Computed values

When NiFe$_6$Ge$_6$ (space group Immm, orthorhombic) is calculated with MACE-MPA-0 (machine-learned potential), the enthalpy of formation is 0.0 eV/atom.
When Fe8PtNi (space group P3m1) is calculated with rMS-RPBEl (remark: doubtful: it includes the strain energy of another functional's geometry), the enthalpy of formation is 0.1 eV/atom.
We ran DFT (LDA) on PtCo2Cu2Al5 (space group C2/m) (remark: doubtful: it includes the strain energy of another functional's geometry) and found that its enthalpy of formation is -0.5 eV/atom.
When CuCoNiSn2 (space group P3m1) is calculated with RPA@r2SCAN, the enthalpy of formation is 0.0 eV/atom.